DFT results

| compound | case | functional | remark | result |
|---|---|---|---|---|
| reaction Co(tmeda)Cl2* → Co(tmeda)Cl* + Cl* on Co/Si-terminated CoSi(100) precovered with 3.8 I per nm² | 1.56 nm² cell, tmeda: tetramethylethylenediamine | rev-vdW-DF2 | this method missed its lab check on clean surfaces' barriers; the search may have missed a lower arrangement of the layer | activation barrier from the adsorbed reactant 0.38 eV |
| adsorbed W monomer on a pseudomorphic Cu double layer on Rh(111) | - | transition-state theory on r2SCAN+rVV10 | not checked against measurements; the adatom is metastable, as it's lower once it enters or rearranges the surface; it's partly embedded in the top layer; the program warned about an electronic state; functionals disagree on its spin; the slab's magnetism may be an artefact; the added element's arrangement is assumed; the prefactor is assumed, and may be tenfold off | rate per path of hopping in the easiest direction (25 °C) 3.4e+09 s⁻¹; rate per path of hopping in the easiest direction (100 °C) 1.9e+10 s⁻¹; rate per path of hopping in the easiest direction (250 °C) 1.5e+11 s⁻¹; rate per path of hopping in the easiest direction (400 °C) 5e+11 s⁻¹ |